Simulation summary

baddeleyite-type hafnium oxide, scandium substitutional on hafnium, μ_tot(q = +1) = 2 μB, μ_tot(q = 0) = 1 μB by HISS (remark: the same atoms are lower as another defect; the host also self-traps holes; from an extrapolated curve; such barriers missed their lab check, and real ones can be far lower) -> classical barrier to hole trapping by the defect in charge state 0, from configuration-coordinate curves 0.07 eV, non-radiative hole-capture barrier by Marcus theory, starting from charge state 0 0.07 eV